## Ga2InAl2Sb5 (C2, #5)
PBE+D3(BJ) results
remark: doubtful: it includes the strain energy of another functional's geometry
mixing enthalpy with respect to C2 In3Ga2Sb5 and C2 Al3Ga2Sb5: 0.889 meV/atom